| Compound | Space group | System | Method | Mean distance to the nearest neighbour [Å] | Distance between the film's outermost nuclei [Å] | Shortest distance between two atoms [Å] |
|---|---|---|---|---|---|---|
| (001) CoIrGeSi surface | P21 | t_film = 9.4 Å | r²SCAN | 2.338 | 7.682 | 2.254 |